Computed values

compound; symmetry; system; theory; remark; result
Ti4Ni2Si3Ge; Amm2; on the lattice of Ti4Pd2Si3Ge; LAK; -; DOS near EF (about ±0.2 eV) 0.487 states/eV per atom
C10H10F6ClN2P; C2/m; -; rVV10; doubtful; mh* (harmonic average over directions) 6.325 m₀